r²SCAN+D3(BJ) predicts that 1T-TiSe2 (external pressure of 0.5 GPa) has a bulk modulus K of 42 GPa.
HSE06+D3(BJ) predicts that C12H18Cd2Cl4N6Te2 (P-1) has a bulk modulus K of 13 GPa.
PET-OMAD-S (machine-learned potential) predicts that hexagonal V2GaB (#194) has a bulk modulus K of 152 GPa.
r²SCAN predicts that tetragonal MgAl2GeN4 (#121) has a bulk modulus K of 190 GPa.
DFT-LDA predicts that cubic Ca3MgO (#221) has a bulk modulus K of 49 GPa.
DFT-LDA gives BiSF (P4/nmm) a bulk modulus K of 111 GPa.
PET-MAD-S 1.6+D3(BJ) (machine-learned potential) predicts that triclinic IBrCl2 (#2) has a bulk modulus K of 10 GPa.
SevenNet-l3i5 (machine-learned potential) gives tetragonal Mn3Co4Si (#123) (remark: doubtful: it relaxed to a cell whose proportions differ from the given one's by over 8%) a bulk modulus K of 162 GPa.
EAM (force field) gives cubic TaCoCu4 (#216) a bulk modulus K of 144 GPa.
GGA-PBEsol gives tetragonal MnRuNi2Al4 (#123) a bulk modulus K of 173 GPa.
PET-OMat-S (machine-learned potential) predicts that rhombohedral Rh2Pt3Cu2 (#160) has a bulk modulus K of 206 GPa.
r²SCAN predicts that Na3VSSe3 (R3m) has a bulk modulus K of 9 GPa.